| compound | case | functional | remark | net Ir growth per cycle (100 °C) [atoms/nm²] | net Ir growth per cycle (300 °C) [atoms/nm²] |
|---|---|---|---|---|---|
| thermal ALD of Ir on Ir(211) using CpIr(C2H4)2 and O$_{3}$ | doses: 10 Pa for 2 s then 100 Pa for 10 s, with 5 s purges | a mean-field microkinetic model on r2SCAN+rVV10//rev-vdW-DF2 (worse than guessing on published processes) | this model missed its lab check; every site acts as a step edge in the model; the precursor already loosens a ligand as it lands; the model has no sink for the precursor's carbon, so any that stays limits growth; saturation is unsure, as dense layers rebuild the surface; no growth of Ir, with solid IrO2 favoured; that may be false, as this functional puts deposition too far uphill | 0.00 | 0.00 |